Within PBEsol on r²SCAN geometries, Sb on Ir's site in Ir (space group Fm-3m) (remark: not checked against measurements) is found to have a dissolution energy of Sb, referenced to bulk Sb of 1.14 eV.
Hf_i in amorphous Pd80Si20 (initial guess: largest voids, structure relaxed, mean across sites) was studied in r²SCAN (remark: not checked against measurements; a learned potential made the glass), where its E_sol (ref. bulk Hf) equals -1.56 eV.
Cr_i in TiSi2 (space group Cmcm) was studied in RPBE on r²SCAN geometries (remark: not checked against measurements), where its dissolution energy of Cr, referenced to bulk Cr equals 1.71 eV.
Ni_Ta in Ta2AlC (space group P63/mmc) was studied in optB86b-vdW on r²SCAN geometries (remark: not checked against measurements), where its dissolution energy of Ni with elemental bulk Ni and Ta as reference states equals 2.14 eV.
One Cl atom captured by the Mo monovacancy in MoSi2 (space group I4/mmm) (Cl neighboring 5 Si, incl. Mo vacancy formation, μ_Cl from Cl2(g), μ_Mo from pure Mo) was studied in r²SCAN+rVV10 on rescaled r²SCAN geometries (remark: not checked against measurements; vacancy energies converge slowly with the cell's size in this crystal), where its heat of solution without zero-point correction equals 6.29 eV and its heat of solution with the ZPE correction calculated in r2SCAN equals 6.33 eV.
Within r²SCAN, Ir_i in amorphous Zr2Al2O7 (q = +3 e, Fermi level in mid-gap, arithmetic mean over the global-minimum sites of the cells) (remark: not checked against measurements; a learned potential made the glass) is found to have an E_sol (ref. bulk Ir) of 4.16 eV and a solution energy relative to a free iridium atom of -2.94 eV.
Ir_Mo in Mo3Si (space group Pm-3n) (chemical potentials bounded by the elemental phases or spontaneous vacancy formation, competing compounds not considered) was studied in RPBE on r²SCAN geometries (remark: not checked against measurements), where its Ir impurity formation energy in the Mo-rich limit, referenced to bulk Ir equals 0.81 eV and its Ir impurity formation energy in the Si-rich limit, referenced to bulk Ir equals 0.40 eV.
Within optB86b-vdW on r²SCAN geometries, Au_Al in OsAl (space group Pm-3m) (remark: not checked against measurements) is found to have a dissolution energy of Au with elemental bulk Au and Al as reference states of 2.83 eV.
Sn on N's site in Ti2CN (space group I41/amd) (an ordered alloy) was studied in optB86b-vdW on r²SCAN geometries (remark: not checked against measurements), where its E_sol(Sn) vs. bulk Sn and N2 equals 9.99 eV.
Within RPBE on r²SCAN geometries, Fe_i in ZrN (space group Fm-3m) (remark: not checked against measurements) is found to have a dissolution energy of Fe, referenced to bulk Fe of 6.28 eV.
Mg_i in amorphous Ru50Zr50 (initial guess: largest voids, structure relaxed, mean across sites) was studied in PBEsol on r²SCAN geometries (remark: not checked against measurements; a learned potential made the glass), where its E_sol (ref. bulk Mg) equals 0.41 eV.
Ge_Si in NbSi2 (space group P6222) (chemical potentials bounded by the elemental phases or spontaneous vacancy formation, competing compounds not considered) was studied in RPBE on r²SCAN geometries (remark: not checked against measurements), where its Ge impurity formation energy in the Nb-rich limit, referenced to bulk Ge equals -0.35 eV and its Ge impurity formation energy in the Si-rich limit, referenced to bulk Ge equals 0.44 eV.
Within optB86b-vdW on r²SCAN geometries, Hf_Zr in ZrB2 (space group P6/mmm) (chemical potentials bounded by the elemental phases or spontaneous vacancy formation, competing compounds not considered) (remark: not checked against measurements; may not be converged with the cell's size) is found to have a Hf impurity formation energy in the Zr-rich limit, referenced to bulk Hf of 0.04 eV and a Hf impurity formation energy in the B-rich limit, referenced to bulk Hf of -3.12 eV.
Within r²SCAN+rVV10, one Ne atom in Sc2O3 in non-crystalline form (min.-energy site, 1 cell, d(center–nearest atom) = 2.47 Å in pristine glass, min. contact d(Ne···O) = 2.54 Å) (remark: not checked against measurements; a learned potential made the glass) is found to have a solution energy E_sol (gas-phase reference, negative = bound) of 0.34 eV and a solution-energy zero-point correction ΔE_ZPE of 0.03 eV.
interstitial Ge in amorphous SiBCN containing 8% H (q = +4 e, Fermi level in mid-gap, arithmetic mean over the global-minimum sites of the cells) was studied in DD-PBE0 on r²SCAN geometries (remark: not checked against measurements; the glass is a bond-switching model; the guest binds to a flaw of the glass in some cells; charge or spin leaves the guest in some cells; the glass settled further in some cells; this method may prefer other sites), where its solution energy relative to a free germanium atom equals 0.86 eV.
Ti_Mo in MoP (space group P-6m2) (chemical potentials bounded by the elemental phases or spontaneous vacancy formation, competing compounds not considered) was studied in RPBE on r²SCAN geometries (remark: not checked against measurements), where its Ti impurity formation energy in the Mo-rich limit, referenced to bulk Ti equals -0.87 eV and its Ti impurity formation energy in the P-rich limit, referenced to bulk Ti equals -2.13 eV.
Rh on Si's site in Ni3Si (space group Pm-3m) (rich limits set by the pure elements or spontaneous vacancies, ignoring other compounds) was studied in r²SCAN (remark: not checked against measurements), where its Rh impurity formation energy in the Ni-rich limit, referenced to bulk Rh equals 1.29 eV and its Rh impurity formation energy in the Si-rich limit, referenced to bulk Rh equals 3.03 eV.
Within PBEsol on r²SCAN geometries, K on Ti's site in TiB2 (space group P6/mmm) (rich limits set by the pure elements or spontaneous vacancies, ignoring other compounds) (remark: not checked against measurements; may not be converged with the cell's size) is found to have a K impurity formation energy in the Ti-rich limit, referenced to bulk K of 9.53 eV and a K impurity formation energy in the B-rich limit, referenced to bulk K of 6.14 eV.
Within PBEsol on r²SCAN geometries, Sb_Mo in Mo2N (space group I41/amd) (remark: not checked against measurements; the host's order may not be its lowest; the perfect host can distort, which makes this less sure) is found to have a dissolution energy of Sb with elemental bulk Sb and Mo as reference states of 2.80 eV.
Pt_Al in Ru2Al3 (space group I4/mmm) (lowest-energy inequivalent site, rich limits bounded by the elemental phases or spontaneous vacancy formation, competing compounds not considered) was studied in optB86b-vdW on r²SCAN geometries (remark: not checked against measurements), where its Pt impurity formation energy in the Ru-rich limit, referenced to bulk Pt equals 0.24 eV and its Pt impurity formation energy in the Al-rich limit, referenced to bulk Pt equals 1.36 eV.
Os_Si in NiSi (space group Pnma) was studied in PBEsol on r²SCAN geometries (remark: not checked against measurements), where its dissolution energy of Os with elemental bulk Os and Si as reference states equals 3.32 eV.
Pt_i in MoC (space group P-6m2) was studied in r²SCAN (remark: not checked against measurements; it pushes an atom of C off its site), where its dissolution energy of Pt, referenced to bulk Pt equals 9.85 eV.
Within PBEsol on rescaled r²SCAN geometries, P bound to a monovacancy in Ti (space group P63/mmc) (P coordination: 12 Ti, incl. E_f(vacancy), P source: P2 gas) (remark: not checked against measurements) is found to have a heat of solution without zero-point correction of -3.14 eV and a heat of solution with the ZPE correction calculated in r2SCAN of -3.13 eV.
La_Si in ZrSi2 (space group Cmcm) (most stable of the symmetry-inequivalent sites) was studied in optB86b-vdW on r²SCAN geometries (remark: not checked against measurements), where its dissolution energy of La with elemental bulk La and Si as reference states equals 3.35 eV.